Calculated properties

V4Ru5Ge (P4/mmm) by r²SCAN → magnetic moment per atom 0.34 μB per atom
RbLi₂P (Pmmn) by r²SCAN → formation energy from the elements -0.65 eV/atom
Cu$_3$InS$_4$ (I$\bar{4}$2m) by r²SCAN → interband imaginary permittivity ε″ at 0.5 eV 35, interband imaginary permittivity ε″ at 0.75 eV 14, interband imaginary permittivity ε″ at 1 eV 5.2, interband imaginary permittivity ε″ at 1.25 eV 2.1, interband imaginary permittivity ε″ at 1.5 eV 0.83, interband imaginary permittivity ε″ at 2 eV 0.45
AgCuHgSiSe$_4$ (I$\bar{4}$) by r²SCAN → C$_{16}$ -0.6 GPa